Task: estimate the r2SCAN+U result for orthorhombic La₂Co₂O₅ (Pnma, orthorhombic).
Answer: a-axis hole effective mass 2.7 m0 and hole effective mass along the c axis 4.4 m0

Q: What does r2SCAN give for tetragonal Pd₇InGe₂ (I4/mmm, tetragonal)?
A: The density of states at the Fermi level is 0.30 per eV per atom.